Calculated properties

r²SCAN run on orthorhombic Li4Ce3Ge4(0 0 1) (Immm), a half layer of Ce termination above 2 Li finished: work function Φ = 2.80 eV
r²SCAN run on Ta6Fe7 (R-3m), (0001) surface, ending in Ta over 3 Fe finished: work function Φ = 3.47 eV
r²SCAN+rVV10 run on tetragonal La4SiAs2(2 1 1) (I-42d), 2 La termination above 2 La and SiAs finished: work function Φ = 2.30 eV
r²SCAN+rVV10 run on Ge2TeSe (Pm), (001) surface, ending in Te over Ge finished: work function Φ = 4.40 eV
r²SCAN run on rhombohedral vanadium aluminium carbide(10-11) (R3m), V termination above C finished: work function Φ = 3.32 eV
r²SCAN+rVV10 run on orthorhombic Sn3BiAs4(1 1 0) (Cmmm), 2 As termination above 2 Sn finished: work function Φ = 5.43 eV
r²SCAN run on ScB12 (Fm-3m), (100) surface, ending in ScB4 over 4 B finished: work function Φ = 4.11 eV
r²SCAN run on SrIrGe3 (I4mm), (001) surface, ending in half a plane of Sr over Ge finished: work function Φ = 2.62 eV
r²SCAN run on tetragonal Y2Cu2In(1 1 0) (P4/mbm), Cu termination above Y2Cu2 finished: work function Φ = 4.12 eV
r²SCAN run on monoclinic Pd5B2(1 1 0) (C2/c), 2 Pd termination above PdB finished: work function Φ = 4.46 eV
r²SCAN run on tetragonal Mg4Rh3Cu(0 0 1) (I4/mmm), 2 Mg termination above 2 Rh finished: work function Φ = 3.02 eV
r²SCAN+rVV10 run on tetragonal CaMnSb2(0 0 1) (P4/nmm), 2 Sb termination above Ca finished: work function Φ = 5.17 eV
r²SCAN+rVV10 run on triclinic Sb17S27(-1 1 2) (P1), S (out of 3 S) termination above 6 S finished: work function Φ = 5.28 eV
r²SCAN run on tetragonal Y5Rh4Ir(1 0 0) (P4/mmm), Rh4Ir termination above 5 Y finished: work function Φ = 4.19 eV
r²SCAN run on hexagonal LaMgCu2(0001) (P6_3/mmc), Cu termination above Mg finished: work function Φ = 3.64 eV
r²SCAN run on tetragonal Ba5Sr4(1 0 1) (I4/mmm), BaSr2 termination above Ba2Sr finished: work function Φ = 2.46 eV
r²SCAN run on ScNi2Si2 (I4/mmm), (103) surface, ending in Ni over Si finished: work function Φ = 4.43 eV
r²SCAN run on monoclinic NiSi3P3(0 1 0) (P2_1), Si termination above Si and 2 Si finished: work function Φ = 5.17 eV
r²SCAN run on monoclinic La4Co2Sn5(2 0 -1) (C2/m), La termination above CoSn finished: work function Φ = 1.96 eV
r²SCAN run on Sc2ZrN3 (Immm), (103) surface, ending in Sc2ZrN3 over Sc2ZrN3 finished: work function Φ = 2.10 eV
r²SCAN run on hexagonal MnCu4In(10-11) (P6_3mc), a half layer of Cu termination above 2 Cu and Mn finished: work function Φ = 4.36 eV
r²SCAN run on hexagonal CaRh3B2(11-20) (P6/mmm), a half layer of Rh termination above CaRhB2 finished: work function Φ = 3.90 eV
r²SCAN run on tetragonal Pd2Be(1 0 3) (I4/mmm), Pd termination above Be finished: work function Φ = 4.88 eV
r²SCAN run on tetragonal MgPd4Cu3(1 0 1) (P4/mmm), a half layer of MgCu termination above 2 Pd finished: work function Φ = 4.22 eV
r²SCAN run on SrPd2Sb2 (P4/nmm), (101) surface, ending in half a plane of Sr over half a plane of Sr and PdSb finished: work function Φ = 2.98 eV
r²SCAN+rVV10 run on trigonal Mn3Cr2Te8(0001) (P-3m1), 3 Te termination above Te finished: work function Φ = 5.11 eV
r²SCAN run on orthorhombic Ir3B2(0 1 1) (Imma), IrB termination above Ir finished: work function Φ = 5.18 eV
r²SCAN run on Ti2GeSi3 (Pmmn), (001) surface, ending in Si over Ti finished: work function Φ = 4.19 eV
r²SCAN run on monoclinic Ni5Pt2(1 0 0) (C2/m), Ni termination above Ni and Ni finished: work function Φ = 4.42 eV
r²SCAN run on monoclinic Ni5Pt(1 1 0) (C2/m), Ni termination above Ni and Pt finished: work function Φ = 4.50 eV
r²SCAN+rVV10 run on stannite-type Cu2ZnGeTe4(1 1 0), ZnGeTe2 termination above Cu2Te2 finished: work function Φ = 5.28 eV
r²SCAN run on SrPd2Al9 (I41/amd), (101) surface, ending in Sr over 2 Al finished: work function Φ = 3.00 eV